Simulation summary

Task: estimate the r2SCAN+rVV10 result for SnGeF$_8$ [C2/m, no. 12].
Answer: mass density 4.58 g cm⁻³, energy above the convex hull of competing phases 12 meV atom⁻¹ and atomization energy per atom 4.08 eV atom⁻¹

Task: estimate the r2SCAN result for Ba$_3$NiO$_5$ [I4/mcm, no. 140].
Answer: area fraction of {001} facets in the Wulff shape 0.0 %

Task: estimate the r2SCAN+D4 result for TiNbTe$_4$ [P2$_1$/m, no. 11].
Answer: energy cost of exfoliation per unit area (ΔE$_{exf}$) 18.5 meV/Å^2 and exfoliation energy without dispersion correction 5.9 meV/Å^2

Task: estimate the PBEsol result for LuMn$_{26}$Co$_{27}$ [Pm$\bar{3}$m, no. 221].
Answer: rigidity modulus 110 GPa and elastic modulus (E) 282 GPa

Task: estimate the r2SCAN, Reuss's bound at 300 K result for MoCrAl$_3$Si [C2, no. 5].
Answer: Reuss bulk modulus K$_R$ at 300 K (r2SCAN) 131.7 GPa

Q: What does r2SCAN+rVV10 give for TlRhO$_2$(OH)$_2$ [Pm, no. 6]?
A: The mass density is 7.30 g cm⁻³, the energy above the convex hull of competing phases is 57 meV atom⁻¹ and the atomization energy per atom is 3.98 eV atom⁻¹.

Task: estimate the r2SCAN result for Ta$_4$Ge$_2$C$_3$ [P$\bar{3}$m1, no. 164].
Answer: total magnetic moment per atom 0.00 Bohr magnetons per atom

Q: What does r2SCAN give for Pd$_{29}$Se$_4$ [P$\bar{4}$2m, no. 111]?
A: The bulk modulus K is 97 GPa.

Task: estimate the PBE0 result for Y2Be2O5 [P-1].
Answer: calculated lowest direct bandgap 6.62 eV, calculated E$_g$ (with SOC) 6.43 eV, mass density 4.09 g cm⁻³ and energy above the convex hull of competing phases 97 meV atom⁻¹

Q: What does r2SCAN give for NiZn$_{15}$Si$_{16}$P$_{32}$ [P2, no. 3]?
A: The total magnetic moment per atom is 0.00 Bohr magnetons per atom.

Task: estimate the r2SCAN+rVV10 result for Ga$_4$SbAs$_2$P [Pmn2$_1$, no. 31].
Answer: total magnetic moment per atom 0.00 Bohr magnetons per atom

As measured, Sr3Fe2O6 (I4/mmm) has a linear thermal expansion coefficient of 20 10⁻⁶/K (Ruddlesden-Popper, 298 to 1173 K, oxygen-excess).
Task: estimate the r2SCAN+U result for Ruddlesden-Popper Sr$_3$Fe$_2$O$_6$.
Answer: average linear thermal expansion coefficient at 300 K from r2SCAN+U in the full quasi-harmonic approximation 12.6 ppm/°C, proportion of the positive part of the thermal expansion coefficient α at 300 K cancelled by phonons with Grüneisen parameter γ < 0, from r2SCAN with a Hubbard U correction 0.00 %, lowest principal coefficient of thermal expansion at 300 K from r2SCAN+U 11.0 ppm/°C and r2SCAN+U maximum principal thermal expansivity at 300 K 13.6 ppm/°C

Q: What does r2SCAN give for Rb$_2$LiVO$_4$ [Cmc2$_1$, no. 36]?
A: The rigidity modulus is 9.5 GPa and the elastic modulus (E) is 26.4 GPa.

Q: What does r2SCAN give for FeTiTe [F$\bar{4}$3m, no. 216]?
A: The mass density is 7.70 g cm⁻³, the energy above the convex hull of competing phases is 150 meV atom⁻¹ and the atomization energy per atom is 4.28 eV atom⁻¹.

Task: estimate the r2SCAN+U result for the (2 0 1) facet of Sr$_3$Fe$_2$TiO$_8$ [P4/mmm, no. 123].
Answer: surface energy 1.14 J/m2

Q: What does r2SCAN give for LiFe$_2$Ir$_4$Ga [Pmm2, no. 25]?
A: The bulk modulus K is 220 GPa.